Computed values

Formula & Case & Theory & Remark & Result \\
\hline
Si(100)-(2×1) passivated with one H per dimer atom (two per dimer) & etch step (*O)(*Si)(*SiH)SiF + HF(g) + H2O(g) → (*O)(*Si)SiF2 + *SiH2 + H2O(g) (HF breaking the Si-Si dimer bond, with H2O as the proton's relay; O inserted in one of its back bonds), lateral cell area of 1.18 nm² & transition-state theory on HSE06-D3(BJ)//r2SCAN+rVV10 & r2SCAN+rVV10 missed its lab check on barriers & log10 k_ads→TS (s⁻¹) at 25 °C, adsorbed state as reactant -6.7; log10 k_ads→TS (s⁻¹) at 250 °C, adsorbed state as reactant 0.8; log10 k_ads→TS (s⁻¹) at 600 °C, adsorbed state as reactant 4.7 \\
gas-phase DEA pathway of CH₃CF₃ with CF₃⁻ as the ionic fragment and CH₃ as the neutral fragment & parent molecule: 1,1,1-trifluoroethane & r2SCAN-D4//ωB97X-D3(BJ) & not checked against measurements & thermodynamic threshold energy at 0 K 2.50 eV \\
InCp adsorbed on fluorinated bixbyite In2O3(111), with 10.1 F per nm² & undissociated, 0.56 molecules/nm² & rev-vdW-DF2//r2SCAN+rVV10 & not checked against measurements; one of several forms of this termination; a bond of the surface opens & adsorption energy (negative if bound) -1.29 eV \\
AlMeCl2 adsorbed on α-cristobalite SiO2(101) with 4.9 single silanols per nm² & undissociated, 0.61 molecules/nm² & rev-vdW-DF2//r2SCAN+rVV10 & the same calculation in r2SCAN+rVV10 missed its lab check; counts from the monomer, though the vapour can be largely dimers & adsorption energy (negative if bound) -1.43 eV \\
Ni substituting for Si at the (111) twin boundary in MnP-type NiSi & one antisite atom per 1.14 nm² & DFT (r2SCAN) & not checked against measurements; the antisite atom relaxes over 1 Å off that site & E_seg,min (from a substitutional site in bulk NiSi, negative if bound) -0.94 eV \\
metathesis reaction SnCl₂ + Si₂H₆ → SnHCl + SiH₃SiH₂Cl in the gas phase & - & ωB97X-D3(BJ) & - & ΔS of reaction at 1 bar and 298 K 16.4 J/(mol K); zero-point energy difference (products minus reactants) -3.2 kJ/mol \\
amorphous Si₃N₄ surface with 4.3 NH₂ nm⁻² and 4.3 NH nm⁻² & reaction RuO4 → RuO4* (in which the surface's Si-N bond parts) at a full inhibitor layer of acetylacetone (enol) (bound by Hacac + NH2* → C5H7O2* + NH3; 3.4 per nm²), less one molecule per cell,, lateral cell area: 1.16 nm² & r2SCAN+rVV10 & not checked against measurements; from a constrained structure, not a true saddle; its edge-sharing tetrahedra may be unusually reactive; one patch of a glass that a learned potential made; other bonds change too; the slab has a lower form & transition-state level, with the zero of energy at the separated reactants 3.58 eV; activation energy Ea referenced to the adsorbed state 4.21 eV; ΔETS = ETS(with inhibitor) − ETS(without inhibitor), best site on each surface 3.18 eV \\
adsorbed atomic Si on Hf/Si-terminated HfSi₂(001) (C49 structure) & surface reconstruction not considered & RPBE & not checked against measurements; this ideal face wouldn't be stable in equilibrium & effective formation energy at 300 °C relative to the stoichiometric bulk crystal -0.58 eV \\